ZnBr2 (zinc bromide) (I4_1/acd), Se_Br center, site 32g at 0.01 -0.0 0.88
functional: r2SCAN+rVV10 with HSE06 band edges
emission width at 300 K (hole capture at charge -1): 0.37 eV

In2O3 (indium oxide) (Ia-3), lanthanum hopping between interstitial positions, bixbyite, charge state +3
functional: r2SCAN
migration barrier (in all three dimensions): 2.27 eV

Sr6Sc2Al4O15 (C2), Sr_Sc center, in the growth that favours it most
functional: r2SCAN with HSE06 band edges
formation energy with Fermi level in mid gap: 0.35 eV

monoclinic potassium chromium trifluoride(021), top layer 2 F, then F
functional: r2SCAN+U
tensile surface stress averaged over directions: 0.2 N/m

LiScS2(0001) (R-3m), top layer a half-occupied layer of Li, then S
functional: r2SCAN
tensile surface stress averaged over directions: -0.5 N/m

Ba3Er2Cu2PtO10(001) (C2/m), top layer a half-occupied layer of O, then BaO, from the bulk band edges
functional: HSE06
remark: 4f levels left out
electron affinity: 2.62 eV

B-tantalum pentoxide, As_Ta center
functional: HSE06
zero phonon line (electron capture at charge +1): 3.84 eV
relaxation energy (electron capture at charge +1): 1.61 eV
mean phonon energy (electron capture at charge +1): 54 meV
lower bound on the Huang Rhys factor (electron capture at charge +1): 29.7
classical barrier to nonradiative capture (electron capture at charge +1): 0.78 eV
emission peak if radiative (electron capture at charge +1): 2.23 eV

CaCoSi2O6(010) (C2/c), top layer a half-occupied layer of O, then Ca
functional: r2SCAN+U
surface energy: 1.01 J/m²

chalcopyrite In0.5Al0.5As (I-42d), As_In center
functional: HSE06
transition level above valence band (+2/+1): 0.43 eV
transition level below conduction band (+2/+1): 1.21 eV
transition level above valence band (+1/0): 0.83 eV
transition level below conduction band (+1/0): 0.81 eV

Zr4Pd2O(111) (Fd-3m), top layer Zr3O, then Pd
functional: r2SCAN
work function: 2.93 eV

ordered ZnSe0.5S0.5 (R3m), S_Zn center, site 3a at 0 0 0, in the growth that favours it most
functional: r2SCAN with HSE06 band edges
remark: further charges may be stable
formation energy with Fermi level in mid gap: 2.60 eV

marcasite-type ruthenium diarsenide(101) (Pnnm), top layer As, then Ru, from the bulk band edges
functional: HSE06
electron affinity: 4.13 eV

chalcopyrite zinc tin phosphide (I-42d), H_i center
functional: HSE06
transition level above valence band (+1/-1): 1.20 eV
transition level below conduction band (+1/-1): 0.47 eV

half-Heusler hafnium nickel tin (F-43m), As_Sn center, in the growth that favours it most
functional: r2SCAN with HSE06 band edges
remark: further charges may be stable
formation energy with Fermi level in mid gap: 0.07 eV

Hf0.952Co0.048Se2 (P-3m1), disordered solid solution
functional: r2SCAN+rVV10
formation energy: -1.47 eV per atom

ordered CuAlTe1.5S0.5(110) (C2), top layer S, then Al, from the bulk band edges
functional: HSE06
ionization energy: 5.63 eV